Computed values

MoPt2, (001) film, about 12 Å thick, with Ni for the outermost Pt
functional: PBEsol
electronic density of states near the Fermi level (within about 0.2 eV): 1.042 states/eV per atom

Pd2Au (I4/mmm)
functional: LDA
electronic density of states near the Fermi level (within about 0.4 eV): 1.283 states/eV per atom

Ga4N3As (Cm), Mg substituting for Ga (next to 3 N), 1 in 16
functional: r²SCAN+SOC
electronic density of states near the Fermi level (within about 0.4 eV): 0.056 states/eV per atom

NpOSe (P4/nmm), (100) surface, 9.5 Å film
functional: PBEsol+U
electron affinity: 4.78 eV

Heusler NbCo2Al (Fm-3m), W substituting for Nb, 1 in 8
functional: SevenNet-0 (machine-learned potential)
ΔE_sub: 1.08 eV

MnFe4 (Fmmm)
functional: AM05
net magnetic moment μ: 1.85 μ_B/atom

V5Cr (P63/mmc)
functional: r²SCAN+rVV10
electronic density of states near the Fermi level (within about 0.4 eV): 0.619 states/eV per atom

Nb2IrSi2 (P4/mbm), (100) surface, 9.2 Å film
functional: PBEsol
γ_surf: 2.64 J/m^2

La2Sc4Ge3O2 (I4/mmm), (101) surface, 8.4 Å film
functional: HSE06
work function φ: 2.62 eV

BeTlBr3 (C2/m), (001) surface, 5.4 Å film
functional: GAM
ionization potential: 6.46 eV

Ti5AlPb2 (I4/mcm), (101) surface, 11.6 Å film
functional: WC
electronic density of states near the Fermi level (within about 0.2 eV): 1.299 states/eV per atom

BaMg2PtAu (I4mm)
functional: HISS
electronic density of states near the Fermi level (within about 0.4 eV): 0.342 states/eV per atom

AuAg3In8 (Pm-3m), (111) surface, 3.8 Å film
functional: r²SCAN+SOC
remark: doubtful
electronic density of states near the Fermi level (within about 0.2 eV): 0.533 states/eV per atom

Ag2CuInS4 (I-4), (100) surface, 8.4 Å film
functional: PET-OMAD-S (machine-learned potential)
γ_surf: 0.39 J/m^2

Zr2ZnSi (Amm2)
functional: r2SCAN
formation enthalpy: -0.69 eV per atom

Mg2Rh5B2Ge (P4/mbm), Zn substituting for Mg, 25% Zn
functional: r2SCAN
lattice parameter a: 9.319 Å
lattice parameter c: 2.898 Å
average of the 15 shortest interatomic distances from the doping site: 2.804 Å
relative change in mean atomic volume: -0.615 %

Ta3Ge2 (P4/mbm), (100) surface, 10.2 Å film
functional: r2SCAN
work function φ: 4.45 eV

K3NaFe2O8 (P-3m1), cobalt incorporated on the iron sublattice, 1 in 6
functional: HSE06
remark: doubtful: the run may have ended in a false, metastable or unconverged electronic or spin state
calculated largest Eg near the Fermi energy: 2.060 eV
calculated E_LUMO − E_HOMO: 2.060 eV
net spin magnetic moment per cell: 11 μB

LiTlCl4 (C2/m), 2D sheet, 3 layers
functional: HSE06+D3
calculated lowest direct bandgap: 3.502 eV

BeZnS2 (I-42d), gallium incorporated on the zinc sublattice, 1 in 8
functional: MS-B86bl
remark: doubtful
net spin magnetic moment per cell: 0.111 μB
max. atomic spin moment ms: 0.037 μB

HgCoC4N4S4 (C2), neutral Co interstitial, 28-atom cell
functional: PBEsol
calculated largest Eg near the Fermi energy: 0.253 eV

Ga2SeS (R3m), sheet, 3 layers
functional: LDA
calculated lowest direct bandgap: 1.346 eV

Y4TeSe2 (R-3m), P substituting for Se, 12.5% P
functional: PBEsol
electronic density of states near the Fermi level (within about 0.4 eV): 0.607 states/eV per atom

Zr3O (P6322)
functional: MACE-MPA-0 (machine-learned potential)
formation enthalpy: -1.43 eV per atom

Sc2FeIr5B2 (P4/mbm), gallium incorporated on the boron sublattice, 1 in 8
functional: rMS-RPBEl
electronic density of states near the Fermi level (within about 0.4 eV): 0.383 states/eV per atom
spin polarisation in the vicinity of the Fermi level: -2.18 %
net spin magnetic moment per cell: 16.89 μB
max. atomic spin moment ms: 3.250 μB

Cd2Mg3HgZn2S8 (C2)
functional: AM05
remark: doubtful: it includes the strain energy of another functional's geometry
energy of mixing ΔE_mix (reference states: CdHg2ZnS4 and CdMg2ZnS4, both in space group C2): -2.107 meV atom⁻¹

Nb4GaSb2 (I4/mcm), (101) surface, 4.5 Å film
functional: r2SCAN
electronic density of states near the Fermi level (within about 0.2 eV): 0.490 states/eV per atom

La6NiSn2 (Fm-3m)
functional: r²SCAN+rVV10
electronic density of states near the Fermi level (within about 0.2 eV): 0.869 states/eV per atom

Ca2LaNbO6 (Pc), phosphorus incorporated on the oxygen sublattice (site 6 of 6), 1 in 24
functional: PBEsol
ΔE_sub: 6.66 eV

PtPdTe3Se (P3m1)
functional: rVV10
formation enthalpy: -0.31 eV per atom

Ti5NiGa4 (P4/mmm)
functional: PBEsol
electronic density of states near the Fermi level (within about 0.2 eV): 0.771 states/eV per atom
Voigt–Reuss–Hill shear modulus: 70.36 GPa
VRH Young's modulus: 180.1 GPa
C11: 205.8 GPa
C12: 88.80 GPa
C13: 108.6 GPa

Ga3Al3P2As4 (Pmm2), tin incorporated on the gallium sublattice (next to 3 As and 1 P), 1 in 6
functional: r2SCAN
calculated largest Eg near the Fermi energy: 1.341 eV
calculated E_LUMO − E_HOMO: 0.000 eV